{"compound": "CuAlTeS", "space_group": "Cc", "method": "the RPA on the rivals' mixture (on r2SCAN's orbitals)", "E_RPA(compound) − E_RPA(competing phases) [meV per atom]": 42}
{"compound": "Cu₃Ge", "space_group": "Pm-3m", "method": "the RPA on the rivals' mixture (on r2SCAN's orbitals)", "E_RPA(compound) − E_RPA(competing phases) [meV per atom]": 11}
{"compound": "Sr₂La₂O₅", "space_group": "Cmcm", "method": "the RPA on the rivals' mixture (on r2SCAN's orbitals)", "E_RPA(compound) − E_RPA(competing phases) [meV per atom]": 70}
{"compound": "AlB2-type TaB₂", "space_group": "P6/mmm", "method": "the RPA on the rivals' mixture (on r2SCAN's orbitals)", "E_RPA(compound) − E_RPA(competing phases) [meV per atom]": 54}
{"compound": "Li2Cd2O3", "space_group": "R-3m", "method": "the RPA on the rivals' mixture (on r2SCAN's orbitals)", "E_RPA(compound) − E_RPA(competing phases) [meV per atom]": -1}
{"compound": "CdSiN₂", "space_group": "Pna2₁", "method": "the RPA on the rivals' mixture (on r2SCAN's orbitals)", "E_RPA(compound) − E_RPA(competing phases) [meV per atom]": 38}
{"compound": "KZnScTe₃", "space_group": "Cmcm", "method": "the RPA on the rivals' mixture (on r2SCAN's orbitals)", "E_RPA(compound) − E_RPA(competing phases) [meV per atom]": 21}
{"compound": "Hg₄TeSe₃", "space_group": "I-42m", "method": "the RPA on the rivals' mixture (on r2SCAN's orbitals)", "E_RPA(compound) − E_RPA(competing phases) [meV per atom]": 34}
{"compound": "Rb3Nb(O2)4", "space_group": "I-42m", "method": "the RPA on the rivals' mixture (on r2SCAN's orbitals)", "E_RPA(compound) − E_RPA(competing phases) [meV per atom]": 39}
{"compound": "NaSc₄S₅", "space_group": "R-3m", "method": "the RPA on the rivals' mixture (on r2SCAN's orbitals)", "E_RPA(compound) − E_RPA(competing phases) [meV per atom]": 20}
{"compound": "Sc₅S₇", "space_group": "C2/m", "method": "the RPA on the rivals' mixture (on r2SCAN's orbitals)", "E_RPA(compound) − E_RPA(competing phases) [meV per atom]": 43}
{"compound": "W3B2", "space_group": "P4/mbm", "method": "the RPA on the rivals' mixture (on r2SCAN's orbitals)", "E_RPA(compound) − E_RPA(competing phases) [meV per atom]": 36}